Computed values

Hf6NO in P3, No. 143 was studied in MACE-MPA-0 (machine-learned potential), where its transverse sound velocity v_t of the polycrystalline aggregate equals 2.222 km s⁻¹ and its Θ_D (elastic) equals 286.7 K.
PdY in Cmcm, No. 63 was studied in hybrid DFT (HSE06), where its transverse sound velocity v_t of the polycrystalline aggregate equals 1.970 km s⁻¹ and its Θ_D (elastic) equals 233.7 K.